Calculated properties

[PBEsol ΔSCF on r2SCAN+rVV10 geometries] Ir(111), with a quarter layer of O in fcc hollows (2×2), surface Ir atom (bonded to 9 Ir, and to O of the adsorbate; 1.2 Å below the adsorbate-free surface's top heavy atom) beside intact adsorbed SiMe3(OMe), coverage 0.98 per nm² (remark: its lab check passed, but had no case like this; a bond of the surface opens): Ir 4f7/2 binding energy (referenced to the Fermi level, calibrated to one measured line) = 60.66 eV, Ir 4f7/2 binding energy shift relative to the substrate peak = -0.15 eV